When the point defect K_Tl⁰ in monoclinic KTlS (space group P21/m) (36-atom cell, from the pure elements) is calculated with PET-MAD-S 1.6 (machine-learned potential), the formation energy is -0.9 eV. We ran rVV10 on the point defect Sn_S⁰ (site 1 of 2) in trigonal Sn2SSe3 (space group P3m1) (36-atom cell, from the pure elements) and found that its formation energy is 0.7 eV. When a neutral In vacancy in Ti4InGeC2 (space group P-6m2) (32-atom cell, from the pure elements) is calculated with PBEsol, the formation energy is 2.5 eV. When a neutral Ge vacancy (site 6 of 6) in Ge6STe5 (space group P1) (24-atom cell, from the pure elements) is calculated with HSE06 (remark: doubtful: it includes the strain energy of another functional's geometry), the formation energy is 0.2 eV. When the point defect W_i⁰ in monoclinic W4MoS7Se3 (space group Cm) (30-atom cell, from the pure elements) is calculated with SCAN+rVV10 (remark: doubtful: it includes the strain energy of another functional's geometry), the formation energy is 4.6 eV. When the point defect V_As⁰ (site 3 of 3) in monoclinic In4Ga2As3Sb3 (space group Pm) (24-atom cell, from the pure elements) is calculated with HSE06 (remark: doubtful: it includes the strain energy of another functional's geometry), the formation energy is 2.8 eV. When the point defect Al_Zn⁰ (12-fold site) in monoclinic Au2Zn2Al (space group P2/c) (30-atom cell, from the pure elements) is calculated with PET-MAD-S 1.6 (machine-learned potential) (remark: doubtful), the formation energy is -0.3 eV. We ran PET-OMat-S (machine-learned potential) on the point defect V_Si⁰ (11-fold site) in trigonal Fe2Si3 (space group P-3m1) (30-atom cell, Si-rich) and found that its formation energy is 2.6 eV. When the point defect Ti_Al⁰ in orthorhombic Ti3Pd4Al (space group Pmma) (32-atom cell, from the pure elements) is calculated with SevenNet-l3i5 (machine-learned potential), the formation energy is 0.7 eV. We ran LDA on a neutral Zn vacancy in CaAgZn4 (space group F-43m) (24-atom cell, from the pure elements) (remark: doubtful: it includes the strain energy of another functional's geometry) and found that its formation energy is 0.4 eV. When the point defect Fe_Hf⁰ in tetragonal Hf4FeIr3 (space group I4/mmm) (32-atom cell, from the pure elements) is calculated with PET-OMat-S (machine-learned potential), the formation energy is 1.7 eV. We ran r²SCAN on the point defect V_Mg⁰ (site 3 of 5) in hexagonal Mg15Mn (space group P-6m2) (48-atom cell, Mg-rich) (remark: doubtful: it includes the strain energy of another functional's geometry) and found that its formation energy is 1.0 eV.